{"compound": "the gas-phase dissociative electron attachment e⁻ + CH3C≡CH → CH3CC⁻ + H", "system": "parent molecule: propyne", "method": "B2GP-PLYP-D3(BJ)//ωB97X-D3(BJ)", "remark": "not checked against measurements", "thermochemical threshold at 0 K [eV]": 2.96}
{"compound": "appearance of Br⁺ from gaseous RuCl₂Br₂ under electron impact (co-products: RuCl₂Br + 2 e⁻)", "method": "ωB97M-V//ωB97X-D3(BJ)", "remark": "not checked against measurements", "thermochemical threshold at 0 K [eV]": 13.51}
{"compound": "gas-phase electron–GeF₃Br collision process yielding the GeF₂Br⁺ fragment ion, a neutral F atom and 2 free electrons", "method": "r2SCAN-D4//ωB97X-D3(BJ)", "remark": "not checked against measurements", "thermochemical threshold at 0 K [eV]": 14.35}
{"compound": "appearance of Br⁺ from gaseous InBr₂I under electron impact (co-products: InBrI + 2 e⁻)", "method": "r2SCAN-D4//ωB97X-D3(BJ)", "remark": "not checked against measurements", "thermochemical threshold at 0 K [eV]": 14.91}
{"compound": "gas-phase DEA reaction WF₃Cl + e⁻ → WF₃⁻ + Cl", "method": "CCSD(T)//ωB97X-D3(BJ)", "remark": "not checked against measurements; a ground state's spin is unsure", "thermochemical threshold at 0 K [eV]": 2.51}
{"compound": "gas-phase dissociative ionization e⁻ + W(SiMe3)F5 → WF5⁺ + SiMe3 + 2 e⁻", "method": "PBE0-D3(BJ)//ωB97X-D3(BJ)", "remark": "not checked against measurements", "thermochemical threshold at 0 K [eV]": 10.90}
{"compound": "the gas-phase dissociative electron attachment e⁻ + SnH2F2 → SnH2F + F⁻", "method": "r2SCAN-D4//ωB97X-D3(BJ)", "remark": "not checked against measurements", "thermochemical threshold at 0 K [eV]": 1.70}
{"compound": "gas-phase electron–SbO(OH)₂ collision process yielding the Sb(OH)₂⁺ fragment ion, a neutral O atom and 2 free electrons", "method": "r2SCAN-D4//ωB97X-D3(BJ)", "remark": "not checked against measurements", "thermochemical threshold at 0 K [eV]": 10.84}
{"compound": "gas-phase dissociative electron attachment e⁻ + MoCpMe(CO) → MoCp(CO)⁻ + CH3", "method": "B2GP-PLYP-D3(BJ)//ωB97X-D3(BJ)", "remark": "not checked against measurements; a ground state's spin is unsure", "thermochemical threshold at 0 K [eV]": 1.67}
{"compound": "appearance of O⁺ from gaseous ZrO₂ under electron impact (co-products: ZrO + 2 e⁻)", "method": "CCSD(T)//ωB97X-D3(BJ)", "remark": "not checked against measurements; a ground state's spin is unsure", "thermochemical threshold at 0 K [eV]": 19.93}
{"compound": "the gas-phase dissociative electron attachment e⁻ + Hf(tBu)Cl3 → Hf(tBu)Cl2⁻ + Cl", "method": "r2SCAN-D4//ωB97X-D3(BJ)", "remark": "not checked against measurements", "thermochemical threshold at 0 K [eV]": 4.69}
{"compound": "the gas-phase dissociative ionization e⁻ + ZrCl4 → ZrCl3 + Cl⁺ + 2 e⁻", "method": "r2SCAN-D4//ωB97X-D3(BJ)", "remark": "not checked against measurements", "thermochemical threshold at 0 K [eV]": 17.97}